Computed values

| Formula | Space group | Case | Theory | Remark | Result |
|---|---|---|---|---|---|
| Os | P63/mmc | C trapped at a vacancy, C next to 5 Os, including the vacancy's formation, C taken from CH4 with release of H2 | PBEsol on rescaled r²SCAN geometries | not checked against measurements | solution energy (without zero-point energy) 6.09 eV; solution energy (with zero-point energy from r2SCAN) 5.54 eV |
| cubic cobalt silicide (CoSi) | P213 | one S atom captured by the Si monovacancy, S coordination: 7 Co + 6 Si, vacancy E_f included, S ref.: H2S with H2 evolved, Si ref.: pure element | r2SCAN | not checked against measurements | solution energy (without zero-point energy) 2.55 eV; solution energy (with zero-point energy) 2.47 eV |
| W atom inserted into amorphous GeS2 | - | charge state q = +2, electron chemical potential at midgap, average over the cells' most stable sites | PBEsol on r²SCAN geometries | not checked against measurements; a learned potential made the glass; the guest binds to a flaw of the glass in some cells | solution energy (against bulk W) 0.27 eV; solution energy (against a free W atom) -8.88 eV |
| glassy InGaZnO4 | - | one N2 molecule, lowest-energy interstitial site of one cell, centre 2.47 Å from the nearest pristine host atom, shortest contact with the host N···Zn 2.47 Å | rev-vdW-DF2 on r²SCAN+rVV10 geometries | not checked against measurements; a learned potential made the glass | solution energy (from the free gas, negative if bound) 0.62 eV |
| tetragonal molybdenum silicide (MoSi2) | I4/mmm | Mg at the Si position (Mg_{Si}), chemical-potential range limited by precipitation of the pure elements or by vacancies forming spontaneously, without other compounds as competing phases | RPBE on r²SCAN geometries | not checked against measurements; may not be converged with the cell's size | solution energy (Mo-rich, Mg from bulk Mg) 0.57 eV; solution energy (Si-rich, Mg from bulk Mg) 1.26 eV |
| Ag atom inserted into amorphous Ni60Nb40 | - | relaxed from the largest voids, site-averaged | r2SCAN | not checked against measurements; a learned potential made the glass | solution energy (against bulk Ag) 1.45 eV |
| an extra Ir atom in silicon-rich hydrogenated amorphous silicon nitride (SiN:H) with 13% H | - | charge 0, mean over cells' lowest sites | PBEsol on r²SCAN geometries | not checked against measurements; the glass is a bond-switching model; an electronic state is unsure | solution energy (against bulk Ir) 0.39 eV; solution energy (against a free Ir atom) -7.99 eV |
| Mo atom inserted into amorphous TiSi2O6 | - | q = 0, ensemble mean over amorphous models, lowest-energy site in each | r2SCAN | not checked against measurements; a learned potential made the glass; charge or spin leaves the guest in some cells; an electronic state is unsure | solution energy (against bulk Mo) 2.65 eV; solution energy (against a free Mo atom) -2.97 eV |
| Ti2AlN | P63/mmc | interstitial V | r2SCAN | not checked against measurements | solution energy (against bulk V) 3.03 eV |
| HfC | Fm-3m | Fe on Hf's site | r2SCAN | not checked against measurements | solution energy (against bulk Fe and bulk Hf) 5.21 eV |
| orthorhombic titanium silicide (TiSi) | Pnma | Rh interstitial (Rh_{i}) | optB86b-vdW on r²SCAN geometries | not checked against measurements | solution energy (against bulk Rh) 2.62 eV |
| cubic RuTi intermetallic | Pm-3m | Sb at the Ru position (Sb_{Ru}), chemical-potential range limited by precipitation of the pure elements or by vacancies forming spontaneously, without other compounds as competing phases | PBEsol on r²SCAN geometries | not checked against measurements | solution energy (Ru-rich, Sb from bulk Sb) 2.00 eV; solution energy (Ti-rich, Sb from bulk Sb) 0.49 eV |